Simulation summary

TbOI in P4/nmm, #129 | r²SCAN+rVV10 | nearest neighbours (Tb–O) 2.25 Å | nearest neighbours (Tb–I) 3.36 Å
SrNi4Ga8 in I4/mmm | DFT-r2SCAN | width of hyperbolic range 0.00 eV | mean interband ε2 from 800 to 2500 nm 42